First-principles data

Task: estimate the PBE0-D3(BJ) result for gaseous Co(CO)2(NO)(PMe3).
Answer: Co-C bond length (central atom to ligand) 1.775 Å, Co-N bond length (central atom to ligand) 1.641 Å, Co-P bond length (central atom to ligand) 2.184 Å, IAO atomic charge at the Co centre 0.60 e and Bader charge of the central Co atom 0.57 e